First-principles data

| Formula | Space group | System | Functional | Remark | Result |
|---|---|---|---|---|---|
| zinc-blende BP | F-43m | N on P's site, neutral | r2SCAN + T-matrix and Boltzmann transport | this method missed its lab check | defect concentration for a 10% reduction in lattice thermal conductivity at 300 K 3.1e+19 cm⁻³; defect concentration for a 50% reduction in lattice thermal conductivity at 300 K 5.3e+20 cm⁻³ |
| ZnInGaO4 | R3m | Li_Ga defect, orientationally averaged, ordered configuration, -2 charge state, without scattering by free carriers | PBEsol (partly with r2SCAN force constants) + T-matrix and Boltzmann transport | the same calculation in r2SCAN missed its lab check on dopants that give free carriers; the defect's scattering is probably a little low; the real, disordered material conducts heat much less well | defect concentration for a 10% reduction in lattice thermal conductivity at 300 K 6.2e+19 cm⁻³ |